[r²SCAN ΔSCF on HSE06 geometries] HfO2/SiO2 on Si0.5Ge0.5(001) strained to Si, Si atom (bonded to 4 O at 1.61 to 1.63 Å; 1.9 Å into the amorphous SiO2 from the Si0.5Ge0.5/SiO2 interface at the channel's upper face) in a stack (remark: atoms' shifts narrowly missed their lab check; one small model of the interface; the alloy is an ordered stand-in; the frozen core made Si's shifts 12% too large in test molecules; includes this model's interface dipole): core-level Si 2p binding-energy shift (relative to the mean line inside the Si0.5Ge0.5) = 3.75 eV
[r²SCAN+rVV10//rev-vdW-DF2] reaction Mo((CH3)3CN)2(N(CH3)2)2* + O* → Mo(CH3C(CH2)(CH3)N)((CH3)3CN)(N(CH3)2)2* + OH* on Mo(110) precovered with 4.6 O per nm², surface cell area 1.75 nm² (remark: the same calculation in rev-vdW-DF2 missed its lab check on clean surfaces' barriers; the clean surface's cell may differ in width): energy of the transition state less that on the clean surface, both relative to the gas = 1.00 eV
[LAK + Landauer transport] Mo_Al substitution at the (101)[010] STGB in θ-CuAl2, areal solute density 1.08 atoms/nm² (remark: the same calculation in r2SCAN missed its lab check on pure metals' clean boundaries; a lower structure of the clean boundary exists; may not be converged): specific resistance added to the clean boundary's = 0.2 fΩ m², specific resistance = 0.877 fΩ m², mean electron reflection probability = 45.6 %, Landauer conductance per area = 0.5204 ×10¹⁵ S/m²
[B3LYP-D4/C-PCM] the first intermediate in the aqueous cleavage of the Si-Ge bond of Si(GeH3)F2-GeH3 (a cluster model of SiGe) by F⁻, 3 further explicit waters, etchant at 1 mol/L, associative path; at this point: adduct: Si-Ge distance (bond to the leaving group) = 2.399 Å
[PBE0-D3(BJ)//ωB97X-D3(BJ)] gas-phase dissociative electron attachment e⁻ + InMe(NMe3) → InMe⁻ + NMe3 (remark: not checked against measurements): thermochemical threshold energy at 0 K = 0.25 eV
[harmonic transition-state theory on r²SCAN+rVV10//rev-vdW-DF2] Ir(CH2CHCH)* → Ir* + CH2CHCH* on the Si-terminated IrSi(011) surface (b < a < c) (remark: the same calculation in rev-vdW-DF2 missed its lab check on barriers; the surface itself rearranges): log10 of the forward rate constant in s⁻¹ (200 °C) = -1.7, log10 of the forward rate constant in s⁻¹ (300 °C) = 0.9, log10 of the forward rate constant in s⁻¹ (400 °C) = 2.7, log10 of the backward rate constant in s⁻¹ (300 °C, per site at unit coverages) = 4.7
[r2SCAN] a-In–Ga–Zn–O with cation ratio In:Ga:Zn = 3:1:1, O atom (bonded to 4 In; 3.87 Å from the defect) at an O vacancy (charge 0; the missing O was bonded to 3 In and 1 Ga; nearest metals In at 2.1 Å, In at 2.1 Å, Ga at 2.2 Å, In at 2.4 Å and In at 2.6 Å) (remark: such values missed their lab check; a learned potential made the glass; it may ionize in a larger cell): quadrupole coupling C_Q of ¹⁷O = -2.21 MHz, field-gradient asymmetry η = 0.67
[transition-state theory on HSE06-D3(BJ)//r²SCAN+rVV10] amorphous SiO2 surface with an OH density of 4.1 nm⁻², reaction O-H* + Hf(MeCp)2Me2 → O-Hf(MeCp)2Me* + CH4 (Hf(MeCp)2Me2 = dimethylbis(methylcyclopentadienyl)hafnium) at a full inhibitor layer of bis(dimethylamino)dimethylsilane (bound by SiMe2(NMe2)2 + H* → SiC4H12N* + C2H7N; 2.1 per nm²), A = 1.45 nm², P = 10 Pa (remark: not checked against measurements; one patch of a glass that a learned potential made; the slab has a lower form; with estimated vibrations): log10 of the net rate per site in s⁻¹, ignoring competing reactions (150 °C) = -13.5, log10 of the net rate per site in s⁻¹, ignoring competing reactions (250 °C) = -11.5, log10 of the net rate per site in s⁻¹, ignoring competing reactions (350 °C) = -10.2
[PBE0-D3(BJ) on r²SCAN+rVV10 geometries] porous OSG (SiCOH) with CH3/Si = 2/3 (Si27C18O45H54 cell), reaction Si-O + H2O → Si-OH + H-O of one molecule with one Si-O bond, one site chosen for a low-lying TS, d(Si–O) = 1.61 Å, ∠Si–O–Si = 148°, 4 O on the attacked Si, 2 Si on the leaving O (remark: barely checked against measurements; the glass is a bond-switching model; probably about 0.2 eV too low, to judge by coupled cluster on molecules): transition-state energy (relative to the free gas and the empty glass) = 1.07 eV, activation barrier (from the molecule's lowest state beside the bond) = 1.36 eV
[rev-vdW-DF2] fluorinated α-Al2O3(1-102), with 8.2 terminal F and 8.2 bridging F per nm², band of the Al-F stretch of F bonded to Al (mixed with the motion of the slab's own bonds; the higher in wavenumber of 2 such; one mode per cell), 1.2 nm² cell (remark: such values missed their lab check in r2SCAN+rVV10): harmonic wavenumber = 913 cm-1
[a mean-field microkinetic model on RPBE//rev-vdW-DF2 (worse than guessing on published processes)] thermal CoSi2 ALD on Si-terminated CoSi2(111) with the amidinate precursor Co(Me-amd)2 pulsed before the co-reactant Si3H8, doses: 10 Pa for 2 s then 100 Pa for 10 s, with 5 s purges, Me-amd: N,N'-dimethylacetamidinate (remark: this model missed its lab check; growth from the precursor alone may be false; the precursor already loosens a ligand as it lands; the model has no sink for the precursor's carbon, so any that stays limits growth; no growth of CoSi2, with solid C favoured; that may be false, as this functional puts deposition too far uphill): net Co growth per cycle (100 °C) = 0.00 atoms/nm², net Si growth per cycle (100 °C) = 0.00 atoms/nm², net Co growth per cycle (200 °C) = 0.00 atoms/nm², net Si growth per cycle (200 °C) = 0.00 atoms/nm²
[PBEsol on r²SCAN geometries] substitutional Ir on the Ti site in amorphous TiN, sample mean, one value per site (remark: not checked against measurements; a learned potential made the glass; some hops don't start from their lowest state; sites were chosen for an easy hop of the host's atom): barrier to hop into a neighbouring Ti vacancy = 0.62 eV
[LAK on r²SCAN geometries] amorphous In-Ga-Zn oxide (In:Ga:Zn = 3:2:1), O atom (bonded to 3 In at 2.03 to 2.09 Å), defect-free, quenched sample 1 (remark: such values missed their lab check; a learned potential made the glass): quadrupole coupling C_Q of ¹⁷O = 4.70 MHz
[HSE06 on r²SCAN+rVV10 geometries] Y/Si co-doped ZrO2 (6.25/3.12 cat.%, antipolar o-phase, Pbca) with 1.56% of its O sites vacant for charge balance, σ = 0, single SQS configuration, Zr29Y2SiO63 (remark: not checked against measurements): calculated band gap (counting any defect levels) = 5.37 eV
[HSE06 on r²SCAN+rVV10 geometries] O-deficient, Mg-doped monoclinic Hf0.5Zr0.5O2 (P21/c), 6.25% of cation sites holding Mg and 3.12% of O sites empty for charge neutrality, σ = 0, single SQS configuration, Hf15Zr15Mg2O62 (remark: not checked against measurements): highest filled level relative to the polar Pca21 phase's (aligned at the anions) = -0.04 eV, lowest empty level relative to the polar Pca21 phase's (aligned at the anions) = -0.16 eV
[r²SCAN+rVV10//rev-vdW-DF2] RhCp(CO)2 adsorbed on Rh(111) precovered with 3.8 NH per nm², surface cell area 1.57 nm² (remark: the same calculation in rev-vdW-DF2 missed its lab check on clean surfaces; the slab's lower magnetic state isn't used): adsorption energy (negative if bound) = -3.35 eV